First-principles data

Crystal & Case & Method & Remark & Transition-state energy relative to the adsorbed state [eV] & Transition-state level, with the zero of energy at the separated reactants [eV] \\
\hline
amorphous HfO2 with 6.7×10¹⁴ OH/cm² & reaction O-H* + Mo(NtBu)2(NMe2)2 → O-Mo(NtBu)2(NMe2)* + HNMe2 (Mo(NtBu)2(NMe2)2 = bis(tert-butylimido)bis(dimethylamido)molybdenum), simulation cell cross-section 2.39 nm² & ωB97M-V//r2SCAN+rVV10 & r2SCAN+rVV10 missed its lab check on barriers; one patch of a glass that a learned potential made & 0.40 & -1.47 \\